At the LAK on r2SCAN geometries level, an O atom (bonded to 3 Ga; 2.90 Å from the defect) at an O vacancy holding one H (charge -1; as H on metal; the missing O was bonded to 3 Ga; nearest metals Ga at 1.3 Å, Ga at 1.6 Å, Ga at 2.6 Å, Ga at 3.5 Å and Ga at 3.5 Å) in Ga2O3 in the amorphous state (remark: such values missed their lab check; a learned potential made the glass; metals trap two of the electrons, and in HSE06 such forms are almost never as stable as charge +1) shows a ¹⁷O quadrupole coupling constant (C_Q) of 4.65 MHz. According to r²SCAN, vanadium incorporated on the tin sublattice in tetragonal rutile SnO2 (defect charge of +1) has an O Bader charge averaged over 6 atoms located 1.9 Å from the center of the defect of -1.17 e, a Sn Bader charge averaged over 2 atoms located 3.2 Å from the center of the defect of 2.56 e, an O Bader charge averaged over 3 atoms located 3.6 Å from the center of the defect of -1.27 e, a Bader partial charge q on one oxygen atom lying 3.7 Å from the defect center of -1.27 e and a Sn Bader charge averaged over 3 atoms located 3.7 Å from the center of the defect of 2.57 e. At the ωB97M-V//ωB97X-D3(BJ) level, the gas-phase dissociation InMe(PH3)⁻ → InMe⁻ + PH3 (remark: not checked against measurements; more diffuse functions might bind the anion more) shows an E_diss at 0 K of 0.04 eV. According to r2SCAN+rVV10, the etch step (*NH)3SiF + CH3F(g) → (*NH)2SiF2 + *NH(CH3) (CH3F breaking the Si-N back bond; NH in place of three of the site's O neighbours) on α-cristobalite SiO2(101) with a single-silanol density of 4.9 × 10^14 cm⁻² (1.63 nm² supercell) (remark: this method missed its lab check on barriers) has an Ea from the adsorbed state of 2.59 eV, a ΔETS (relative to the separated reactants) of 2.20 eV and an activation energy of the reverse reaction of 2.82 eV. At the rev-vdW-DF2 level, CHCCHCHC adsorbed on Mo/Si-terminated tetragonal MoSi2(110) shows a net adsorbate charge (Bader partitioning of the electron density) of -3.42 e, a work function change upon adsorption at one adsorbate per 1.25 nm² of -0.15 eV and a highest harmonic vibrational frequency of the adsorbate of 3033 cm-1. At the HSE06 on r2SCAN geometries level, an O atom (bonded to 1 In and 3 Zn; 2.99 Å from the defect) at an O vacancy holding one H (charge -1; as H on metal; the missing O was bonded to 1 In, 1 Ga and 1 Zn; nearest metals Ga at 2.0 Å, In at 2.1 Å, Zn at 2.4 Å, In at 3.2 Å and Zn at 3.5 Å) in amorphous In-Ga-Zn-O (In:Ga:Zn = 1:1:4) (remark: such values missed their lab check; a learned potential made the glass; it may ionize in a larger cell; metals trap two of the electrons, and in HSE06 such forms are almost never as stable as charge +1) shows a ¹⁷O quadrupole coupling constant (C_Q) of -2.89 MHz. At the r2SCAN + SOC + Boltzmann transport with a constant mean free path level, MnP-type ZrTe (Pnma, No. 62) (r2SCAN-relaxed structure, b < c < a) (remark: the same calculation in r2SCAN missed its lab check) shows a single-band carrier concentration at 295 K from the absolute value of the mean RH of 0.482 ×10²² cm⁻³ and a Hall mobility μH at 295 K per nanometer of mean free path of 3.04 cm²/Vs. According to r2SCAN ΔSCF on r2SCAN+rVV10 geometries, a surface O atom (bonded to 2 H and Hf; donating an H bond to O; 0.1 Å above the adsorbate-free surface's top heavy atom) beside reacted ZrCl4 (split into Cl3Zr (on Hf and O) and Cl (on Hf)) on hydroxylated (-111) surface of monoclinic HfO2 with 2.3 terminal and 2.3 bridging OH groups per nm² (θ = 0.76 nm⁻²) (remark: its lab check passed, but had no case like this; other products may be lower) has a BE(O 1s) relative to E_vac of the surface prior to adsorption (single-line experimental calibration) of 538.75 eV, an O 1s core-level shift with respect to the substrate line of 3.55 eV, an initial-state component of the O 1s binding energy shift with respect to the substrate line of 1.70 eV and an O 1s XPS shift due to final-state effects, measured from the substrate's own peak of 1.85 eV. According to HSE06 on r2SCAN geometries, an In atom (bonded to 5 O; 3.47 Å from the defect) (the lower in coupling of 2 such) at interstitial H (charge -1; as a hydroxyl; nearest metals Zn at 2.5 Å, In at 2.6 Å, In at 2.6 Å, In at 3.0 Å and In at 3.3 Å) in amorphous In-Ga-Zn-O (In:Ga:Zn = 10:1:1) (remark: such values missed their lab check, which had only other elements; a learned potential made the glass; it may ionize in a larger cell; metals trap two of the electrons, and in HSE06 such forms are almost never as stable as charge +1; the sign means little, as η is near 1) has a ¹¹⁵In quadrupole coupling C_Q (eQV_zz/h) of -255 MHz. According to RPBE//rev-vdW-DF2, SiH3SiH2 on Si-precovered Mo(110) (10.7 Si/nm²) (supercell area of 1.12 nm²) (remark: the same calculation in rev-vdW-DF2 missed its lab check on clean surfaces) has an E_form using SiH4 gas and H2 gas as references of -0.25 eV and a change in adsorption energy relative to the clean surface (positive = weaker binding) of 1.35 eV. According to LDA, a van der Waals stack of 3 MoSe2 monolayers in an AbA–CaC–AbA arrangement (notation starts at the bottom, capitals mark anions, charge added by symmetric dual gating, carriers thermalized at 300 K, structure kept fixed, step is the potential change from the lower vacuum to the upper, each extrapolated to the plane centered between the outermost atoms) (remark: the same calculation in r2SCAN+rVV10 missed its lab check) has a Δφ (3×10¹³ holes/cm²) of 0.0 mV, a Δφ (1×10¹³ holes/cm²) of 0.0 mV, a Δφ (0.3×10¹³ holes/cm²) of 0.0 mV, a potential step ΔV at zero doping of 0.0 mV, a potential step at an electron density of 0.3×10¹³ cm⁻² of 0.0 mV and a potential step at an electron density of 1×10¹³ cm⁻² of 0.0 mV. According to HSE, a vacancy of Ga next to a vacancy of P in zinc-blende GaP (F-43m) (charge +1, spin 1/2, about Cs symmetry, nucleus: Ga with 4 P at 2.34 to 2.41 Å, 5.77 Å from the atom with the most spin, mean of 2 alike) (remark: the isotropic part lacks core polarization) has an isotropic hf interaction constant a of ⁶⁹Ga of 40.3 MHz and a ⁶⁹Ga anisotropic hyperfine parameter b (A∥ = a + 2b) of 5.05 MHz. According to r²SCAN, sodium diffusion by exchange with a vacancy in TiAl3 (I4/mmm, No. 139) (occupying the Al lattice site, associated with a missing Al atom) (remark: not checked against measurements; an upper bound; activation energies built on it missed their lab check) has a migration energy in the (001) plane of 1.16 eV, an Em (3D), upper bound of 1.64 eV and an E_saddle,max (solute hops) − E_min (solute–vacancy pair) of 0.18 eV. At the r2SCAN+rVV10 on rescaled PBEsol geometries level, H atom adsorption on the (0001) surface of Ru (P63/mmc, No. 194) (H coordinated to 1 edge Ru and 2 terrace Ru in an fcc site at the A step (close-packed, square microfacet) of the unreconstructed stepped (01-19) surface, 10.5 Å mean terrace width, A/B steps alternating, 1 H every 8.1 Å along the step) (remark: not checked against measurements) shows a relative energy ΔE with respect to the most favorable terrace site of 0.06 eV. According to B3LYP-D4/C-PCM, the intermediate minimum along the reaction coordinate for In–O scission by HF in the water-solvated In2O3 model cluster In(OH)F(H2O)-OIn(OH)2(H2O) (3 further explicit waters, etchant at 1 mol/L, a path on which the metal first binds the new group; at this point: with the bond whole and a new group other than water on the metal) has an interatomic distance r(In-O) for the bond to the departing group of 2.188 angstrom. According to r2SCAN+rVV10, a free-standing (011) slab of nonpolar orthorhombic (Pbcn) Hf0.5Zr0.5O2 with 12 cation layers (clean slab, Hf and Zr on alternating planes, indexed to a 4.9 × 5.7 × 5.2 Å bulk cell) (remark: not checked against measurements) has an avg. cation Bader charge, cation layer no. 7 from higher-vacuum-level surface of 2.68 e, an avg. cation Bader charge, cation layer no. 8 from higher-vacuum-level surface of 2.68 e, an avg. cation Bader charge, cation layer no. 9 from higher-vacuum-level surface of 2.68 e, an avg. cation Bader charge, cation layer no. 10 from higher-vacuum-level surface of 2.68 e, an avg. cation Bader charge, cation layer no. 11 from higher-vacuum-level surface of 2.65 e and an avg. cation Bader charge, cation layer no. 12 from higher-vacuum-level surface of 2.57 e.